Calculated properties

an O vacancy near the interface of orthorhombic Hf0.5Zr0.5O2(100) on amorphous Al2O3, 1.0 Å into the amorphous Al2O3 from interface 2, at a site bonded to 2 Al + 1 Zr, Fermi level at the VBM of orthorhombic Hf0.5Zr0.5O2, against O2 molecules
functional: r²SCAN
remark: one site in one model; a lower structure may be missing; not checked against measurements
E^f (q = +2): 1.08 eV

aminated monoclinic HfO2(001) with 3.8 × 10¹⁴ cm⁻² bridging NH2 and 3.8 × 10¹⁴ cm⁻² bridging OH, Cl atom (bonded to Hf, and to Hf of the surface; accepting an H bond from N; one of 2 alike) of intact adsorbed HfCl4, adsorption density 0.95 nm⁻²
functional: HSE06 ΔSCF on r²SCAN+rVV10 geometries
remark: not checked against measurements; the surface is metastable, as it has a lower form
Cl 2p3/2 BE shift (reference: Cl attached to Hf in HfCl4 vapor): -3.03 eV

gas-phase oxidative addition CuCp + CH3OH → CuH(CH3O)Cp
functional: PW6B95-D3(BJ)//ωB97X-D3(BJ)
remark: the same calculation in ωB97M-V missed its lab check on activation energies
enthalpic barrier at 298 K from infinitely separated reactants along the singlet reaction path: 83.9 kJ/mol

aqueous [Cr(C2H5O7P2)(OH)(H2O)3]⁻ ion, octahedral, quartet, ligand bound by 2 phosphoryl O, protonated at alcohol O and phosphoryl O; ligand, in any protonation state: 1-hydroxyethane-1,1-diphosphonate
functional: B3LYP-D4/C-PCM with no outer waters
oxygen–hydrogen bond length for the most positive hydrogen: 0.973 Å
ZPE: 487.6 kJ/mol
CN of Cr: 6

GeSe2 glass, one H2 molecule, bottleneck geometry for a single cell: centre to nearest atom of the empty glass 2.59 Å, shortest guest–glass separation H···Se 2.77 Å
functional: r²SCAN+rVV10
remark: not checked against measurements; a learned potential made the glass
activation energy for permeation, from the gas phase to the top of the easiest path through the glass: 0.30 eV
bottleneck energy of the easiest diffusion path through the glass, relative to the most stable site: 0.42 eV
ZPE correction to the permeation barrier: 0.09 eV

product complex of the gas-phase ligand exchange Cu(dmap)2 + Al(CH3)3 → Cu(dmap)(CH3) + Al(dmap)(CH3)2, doublet; dmap: 1-dimethylamino-2-propoxide
functional: ωB97X-D3(BJ)
Al–O distance (bond formed in the reaction): 1.80 Å
Mayer bond order (MBO) of the Al–O bond created during the reaction: 0.76

bixbyite indium oxide, substitutional Rh impurity at the In site, charge +1, spin 1/2, on the In site with 6 O at a mean 2.18 Å, about Ci symmetry, nucleus: In with 6 O at 2.13 to 2.27 Å, 3.34 Å from the atom with the most spin, mean of 2 alike
functional: PBEsol on HSE06 geometries
e²Qq/h of ¹¹⁵In: 151 MHz
spin density integrated over the atom's Voronoi cell: -0.001 electrons

Ta2C (P-3m1), Zn migration by the vacancy mechanism, on Ta's site, paired with a vacancy of Ta, rich limits set by the pure elements or spontaneous vacancies, ignoring other compounds
functional: PBEsol on r²SCAN geometries
remark: the same calculation in r2SCAN missed its lab check; diffusion in real samples may be far faster
activation energy of diffusion with equilibrium vacancies, Ta-rich: 8.42 eV
activation energy of diffusion with equilibrium vacancies, C-rich: 7.42 eV

short-circuited Ru(0001)/HfO2(111)/Ru(0001) capacitor with a polar Pca2_1 film, 6 cation planes thick, hcp Ru strained to fit the film, abrupt single-domain model, polarization counted from cubic fluorite, with 1/2 O added and 1/2 H added for each outermost cation at its top interface, polarized away from the top interface
functional: RPBE on r²SCAN+rVV10 geometries
remark: the same calculation in HSE06 missed its lab check
electron SBH at the interface on the tail side of the polarization vector: 2.36 eV
electron SBH at the interface on the head side of the polarization vector: 2.17 eV
φ_Bp at the interface where P points from the electrode into the film: 2.16 eV
φ_Bp at the interface where P points from the film into the electrode: 2.36 eV

TiN(111) slab capped by a complete layer of NH in place of the next N plane, O atom (bonded to O, and to Ti of the surface; one of 2 alike) of intact adsorbed O2, adsorption density 1.08 nm⁻²
functional: r²SCAN+rVV10
remark: an idealized termination; a bond of the surface opens
oxygen–oxygen bond length: 1.47 Å
interatomic distance of the O-Ti bond (adsorbate to substrate): 1.85 Å
height relative to the topmost heavy atom of the surface before adsorption: 2.5 Å

TiSi2 (Cmcm), Br trapped at a vacancy of Ti, Br next to 8 Si, including the vacancy's formation, Br taken from Br2 gas, removed Ti referred to the pure element
functional: RPBE on rescaled r²SCAN geometries
remark: not checked against measurements
heat of solution without zero-point correction: 6.83 eV
ZPE-corrected solution energy (ZPE from r2SCAN): 6.85 eV

a-InGaZnO (In:Ga:Zn = 1:4:1), O atom (bonded to 2 In and 1 Ga; 2.57 Å from the defect) at an O vacancy (charge 0; the missing O was bonded to 1 In and 2 Ga; nearest metals In at 1.2 Å, Ga at 1.6 Å, Ga at 3.2 Å, Ga at 3.3 Å and Ga at 3.4 Å)
functional: LAK on r²SCAN geometries
remark: such values missed their lab check; a learned potential made the glass; includes a lasting rearrangement of the glass
C_Q (e²qQ/h) of ¹⁷O: 4.95 MHz

wurtzite aluminum nitride (P63mc), substitutional B impurity at the Al site adjacent to a substitutional Ga impurity at the Al site, charge 0, atom: B with 4 N at 1.66 to 1.69 Å, part of the defect
functional: r²SCAN
ground-state partial charge on boron from Bader analysis: 2.16 e

reaction Mo((CH3)3CN)2* → Mo((CH3)3CN)* + (CH3)3CN* on Mo/Si-terminated tetragonal MoSi2(110)
functional: harmonic transition-state theory on rev-vdW-DF2
remark: this method missed its lab check on barriers
decadic logarithm of the forward rate coefficient in s⁻¹ at 200 °C: -1.0
decadic logarithm of the forward rate coefficient in s⁻¹ at 300 °C: 1.4
decadic logarithm of the forward rate coefficient in s⁻¹ at 400 °C: 3.1
log10 of the reverse rate constant in s⁻¹ at 300 °C, per site at unit coverages: 4.9

amorphous SiO2 of low density, reaction Si-O + HCl → Si-Cl + H-O of one molecule with one Si-O bond, at one 1.62 Å bond picked for a low transition state, with the attacked Si bonded to 4 O, and the leaving O to 2 Si at an angle of 129° to the bond
functional: PBE0-D3(BJ) on r²SCAN+rVV10 geometries
remark: barely checked against measurements; the glass is a bond-switching model; probably about 0.2 eV too low, to judge by coupled cluster on molecules; the attacked bond doesn't fully break
reaction barrier measured from the free molecule and the empty glass: 0.65 eV
barrier height from the molecule's lowest-energy configuration adjacent to the bond: 0.99 eV

gaseous Ni(dmamp), name: (1-dimethylamino-2-methyl-2-propoxo)nickel
functional: G0W0@ωB97X-D3(BJ)//ωB97X-D3(BJ)
remark: not checked against measurements
E_B of occupied level 7 (numbered from the HOMO, degenerate levels grouped): 7.9 eV
E_B of occupied level 8 (numbered from the HOMO, degenerate levels grouped): 8.1 eV
E_B of occupied level 9 (numbered from the HOMO, degenerate levels grouped): 8.4 eV
E_B of occupied level 10 (numbered from the HOMO, degenerate levels grouped): 8.7 eV
E_B of occupied level 11 (numbered from the HOMO, degenerate levels grouped): 8.8 eV
E_B of occupied level 12 (numbered from the HOMO, degenerate levels grouped): 9.0 eV

excess carbon atom in a-Ta50C25N25, mean across supercells
functional: r²SCAN
remark: not checked against measurements; a most stable site has a host atom moved to another place, and a lower one may have been missed; one hop may have a higher saddle; exchange with the host's own atoms wasn't searched, and may be easier; a learned potential made the glass
zero-point vibrational energy correction to the activation energy of diffusion: -0.01 eV

a-InGaO (In:Ga = 1:5), Ga atom (bonded to 5 O; 3.63 Å from the defect) at an O vacancy holding two H (charge 0; as two H on metals; the missing O was bonded to 3 Ga; nearest metals Ga at 1.9 Å, Ga at 2.0 Å, Ga at 2.1 Å, Ga at 3.7 Å and Ga at 3.9 Å)
functional: r²SCAN
remark: such values missed their lab check; a learned potential made the glass
⁷¹Ga QCC (C_Q): 12.5 MHz
η_Q: 0.47

a-InGaZnO (In:Ga:Zn = 2:1:1), O atom (bonded to 3 In and 1 Ga; 3.39 Å from the defect) at an O vacancy (charge 0; the missing O was bonded to 1 In and 2 Ga; nearest metals In at 1.6 Å, Ga at 1.7 Å, Ga at 2.2 Å, Zn at 3.4 Å and Zn at 3.5 Å)
functional: HSE06 on r²SCAN geometries
remark: such values missed their lab check; a learned potential made the glass
C_Q (e²qQ/h) of ¹⁷O: 3.95 MHz

As vacancy near the pseudomorphic Al0.25Ga0.75As/GaAs(001) interface, d_int = 5.0 Å in Al0.25Ga0.75As (interface #1), 1NN shell: 1 Al, 3 Ga
functional: TASK
remark: one site in one model; includes a wider rearrangement of the stack; the same calculation in HSE06 missed its lab check
(+1/-1) charge transition level above the VBM of GaAs: 0.62 eV

perovskite SrHfO3 with 1 Na for Sr and 1 F for O in 8 formula units, lowest arrangement found, stress-free, space group Pm
functional: GGA-PBEsol
remark: not checked against measurements
min. optical phonon freq. at Γ (40 atoms/cell, no NAC): 67 cm⁻¹
maximum zone-center optical frequency ω_max for the 40-atom cell excluding LO-TO splitting: 818 cm⁻¹

a-InGaO (In:Ga = 3:1), H atom (neighbours In at 1.92 Å (which has 5 O), In at 2.07 Å (6 O); nearest O at 2.55 and 2.62 Å) at an O vacancy holding two H (charge +2; as one H on metal and a hydroxyl; the missing O was bonded to 3 In and 1 Ga; nearest metals In at 2.1 Å, Ga at 2.2 Å, In at 2.2 Å, In at 2.5 Å and In at 3.4 Å)
functional: LAK on r²SCAN geometries
remark: such values missed their lab check, which had only other elements; a learned potential made the glass
²H quadrupole coupling constant C_Q: 0.032 MHz
η_Q: 0.69

beta-Ga2O3 (C2/m), Fe on Ga's site next to Zn on Ga's site, in its lowest form at each charge
functional: HSE06
remark: the supercell may bias an open shell's anisotropy; not checked against measurements
lowest eigenvalue of the elastic dipole tensor in charge state 0 (positive for lattice expansion): -0.9 eV
P_2 (q = 0), elastic dipole tensor eigenvalue with P_1 ≤ P_2 ≤ P_3 (positive for expansion): 1.8 eV
largest eigenvalue of the defect force-dipole tensor at charge 0 (positive when the defect expands the lattice): 4.3 eV

the aqueous oxidation of the Ge-Si bond of GeH2(SiH3)-SiH3 (a cluster model of SiGe) by HO2⁻, 4 further explicit waters, etchant at 1 mol/L, multistep oxidation
functional: LC-ωPBE-D3(BJ)/SMD//B3LYP-D4
remark: this method missed its lab check; the change with temperature is unreliable; ωB97M-V's barriers for Ge and SiGe are far above those from measured etch rates
log10(k_Eyring/s⁻¹) per bond at 80 °C with 1 mol/L etchant: 0.5

surface reaction SiH2I2* → SiH2I* + I* on silicon-terminated tetragonal WSi2(112) precovered with 4.0 N(CH3)2/nm², slab area 1.24 × 10⁻¹⁴ cm² per cell
functional: harmonic transition-state theory on RPBE//rev-vdW-DF2
remark: the barrier may be too high, as the path starts above the reactants' lowest state; the saddle has no imaginary mode on a rigid slab; the layer rearranges into a higher form than its reference, and a lower one may exist
log10 of the reverse rate constant in s⁻¹ at 300 °C, per site at unit coverages: -4.8
common logarithm of the reaction probability per surface collision from the gas phase at 300 °C, layer blocking not included: -26.4

c-boron nitride, substitutional C impurity at the B site adjacent to a substitutional Mg impurity at the B site, charge 0, atom: Mg with 4 N at 1.81 to 1.84 Å, part of the defect
functional: HSE06 ΔSCF on r²SCAN geometries
remark: such values missed their lab check, which had only other elements; the frozen core may make Mg's shifts 10 to 20% too large
Mg 2p binding energy minus that of magnesium substituting for boron in charge state -1: 0.79 eV

elementary step Ru(acac)3* → Ru(CH3C(O)CHC(CH2)O)(acac)2* + H* on Ru(0001) with 5.0 CH3 nm⁻² preadsorbed, 1.59 nm² cell, acac: acetylacetonate
functional: r²SCAN+rVV10//rev-vdW-DF2
remark: the same calculation in rev-vdW-DF2 missed its lab check on clean surfaces' barriers
reaction barrier measured from the adsorbed reactant: 0.19 eV
difference in gas-referenced transition-state energy between the covered and clean surfaces (covered − clean): 2.31 eV

InAlP2(P-4m2):Te_P 1.56%, 3.4×10²⁰ cm⁻³, chemically ordered alloy, periodic neutral impurities, r2SCAN lattice of the undoped host, spin-orbit coupling neglected
functional: r²SCAN
remark: the same calculation in HSE06 missed its lab check
optical effective mass for the same electron doping modeled by a rigid Fermi-level shift in the undoped host: 0.428 m0
unscreened plasma frequency ħω_p (rigid-band model of the undoped host, same electron density): 1.05 eV

the aqueous cleavage of the Ga-Sb bond of Ga(OH)2(H2O)-SbH2 (a cluster model of GaSb) by HF, 3 further explicit waters, etchant at 1 mol/L, a path on which the metal first binds the new group
functional: LC-ωPBE-D3(BJ)/SMD//B3LYP-D4
remark: this method missed its lab check; includes the metal's uptake of water; the metal may hold too few waters
Gibbs energy of the second intermediate relative to the separated reactants (with the bond broken and a new group other than water on the metal, 25 °C): 63.4 kJ/mol

the reaction Co(CO)3(NO)* → Co(CO)3* + NO* on Al/Co-terminated CoAl(110) precovered with 17.6 Co per nm², 0.91 nm² cell
functional: RPBE//rev-vdW-DF2
remark: may include the slab's own magnetism; no saddle was found on the path
highest energy on the proposed pathway, relative to the vapour-phase reactant: -0.53 eV

cubic Y2O3 (Ia-3), N on O's site next to Si on Y's site, charge -1, spin 1/2, on the Y site with 6 O at a mean 2.28 Å, about C1 symmetry, nucleus: O with 4 Y at 2.21 to 2.30 Å, 4.17 Å from the atom with the most spin
functional: r²SCAN on HSE06 geometries
remark: this charge is never the stable one
spin density integrated over the atom's Voronoi cell: 0.058 electrons

the aqueous cleavage of the Si-F bond of Si(SiH3)3-F (a cluster model of silicon after a halogen's etch) by water, no further explicit waters, etchant at 1 mol/L, direct path with no adduct
functional: r²SCAN-D4/SMD//B3LYP-D4
remark: this method missed its lab check
free energy of the pre-reaction complex with respect to the isolated reactants at 25 °C: 15.6 kJ/mol
ΔG‡ relative to separated reactants (Si-O forming, Si-F breaking, H transfer, 25 °C): 126.6 kJ/mol
ΔG(separated reactants → product complex) at 25 °C: 33.6 kJ/mol